DFT-r2SCAN gives an As dangling bond (backed by three Ga) near the interface of HfO2 on GaAs(110) (1.1 Å into the GaAs from interface 2, the lower (110) face of GaAs against HfO2) (remark: one site in one model; the same calculation in HSE06 failed its lab check on Si and SiC) a Hubbard U of the defect level, U_eff, with q = 0 as the middle charge state of 0.79 eV.